Simulation summary

orthorhombic Zr2TiGeO8(010) surface (Imm2), 9.9 Å thick film
functional: HISS
calculated smallest direct gap: 4.247 eV

rhombohedral Ba2PdSe(11-20) surface (R-3m), 4.6 Å thick film
functional: mBEEF
calculated smallest direct gap: 1.521 eV

rhombohedral Ba2AuN (R-3m)
functional: EV93
calculated smallest direct gap: 0.991 eV

tetragonal Cd4HgSe5(100) surface (I-4m2), 8.6 Å thick film
functional: HSEsol
calculated smallest direct gap: 1.881 eV

Tl2ZrBr6, (001) thin film, ~12 Å thick, indexed on the ordered crystal's axes, outermost Br replaced by Cl
functional: hybrid DFT (HSE06)
calculated smallest direct gap: 3.647 eV

monoclinic Rb2ZnAsH (P21/m)
functional: hybrid DFT (HSE06)
calculated smallest direct gap: 2.317 eV

orthorhombic GaAsO4(110) surface (C2221), 5.0 Å thick film
functional: HSE12s
calculated smallest direct gap: 5.886 eV

monoclinic CaBiS2Br(010) surface (C2/m), 8.0 Å thick film
functional: hybrid DFT (HSE06)
calculated smallest direct gap: 3.049 eV

orthorhombic BaZnO2(100) surface (Pna21), 9.5 Å thick film
functional: DFT (LDA)
calculated smallest direct gap: 1.679 eV

wurtzite AlP (P63mc), (11-20) surface, 3.9 Å film
functional: DFT (PBEsol)
calculated smallest direct gap: 2.331 eV
experimental value: bulk AlP (cubic, F-43m): smallest direct gap 3.6 eV (4.2 K, at Γ point)

MgCdZn2Se4 (Cm), (010) surface, 8.2 Å film
functional: HISS
calculated smallest direct gap: 3.265 eV

triclinic ZnPS3 (P-1), nanosheet, number of layers: 1
functional: HSE06+D3
calculated smallest direct gap: 4.382 eV